Computed values

Compound & Symmetry & Case & Functional & Result \\
\hline
Hf2PdSi2 & C2/m & (100) surface, 4.5 Å film & r2SCAN & calculated band gap 0.00 eV \\
barium lanthanum rhodium oxide Ba$_{2}$LaRhO$_{6}$ & #225 & (110) slab, 12.0 Å film & r2SCAN+D3(BJ) & magnetic moment 0.20 μB per atom \\